compound & symmetry & case & theory & result \\
\hline
InFeGaF$_{6}$ & C2, #5 & - & HSE06 & largest atomic spin magnetic moment 3.636 Bohr magnetons \\
PdNi2Cu2In & P3m1 & - & HSE06 & calculated band gap 0.00 eV \\
Fe$_{3}$CoPtNi$_{7}$ & Pmmm, #47 & +0.5% biaxial strain in the (001) plane & HSE06 & cell volume per atom 11.8 Å³ per atom \\
ZrTiPd$_{2}$ & P4/mmm, #123 & - & r2SCAN & a-axis lattice constant 3.102 Å; unit-cell parameter c 7.078 Å; mass density 8.583 g cm⁻³; mean nearest-neighbour distance 2.741 Å; smallest first-neighbour distance of zirconium 2.995 Å; d$_{max}$ from Zr to its first coordination shell 3.102 Å \\